DFT results

HSE06 run on water molecule taken up intact or as two OH groups by amorphous InGaZnO4 formed by cooling at 270 kelvin per picosecond, at a site beside a void where it rests at charge 0 as two hydroxyls, with O bonded to Ga at 1.85 Å, In at 2.09 Å, and O bonded to Zn at 1.96 Å, Zn at 2.01 Å, Zn at 2.15 Å (remark: a learned potential made the glass; not checked against measurements, and a related check on crystals missed; one site in one model) finished: energy change on splitting the molecule into two hydroxyl groups = -1.34 eV